DFT results

low quartz (silicon dioxide), P_{Si}–As_{Si} center, charge +1, spin 1/2, about C1 symmetry, nucleus: As with 4 O at 1.72 to 2.01 Å, part of the defect and with the most spin
functional: r2SCAN on HSE06 geometries
remark: this charge is never the stable one
quadrupole coupling eQVzz/h of ⁷⁵As: -102 MHz
net spin on the atom (in its Voronoi cell): 0.381 electrons

zinc-blende GaAs (F-43m), vacancy of As, charge +2, spin 1/2, about C3v symmetry, nucleus: As with 4 Ga at 2.41 to 2.48 Å, 2.41 Å from the atom with the most spin, mean of 3 alike
functional: PBEsol on HSE06 geometries
remark: this charge is never the stable one
quadrupole coupling eQVzz/h of ⁷⁵As: 35.2 MHz
net spin on the atom (in its Voronoi cell): 0.017 electrons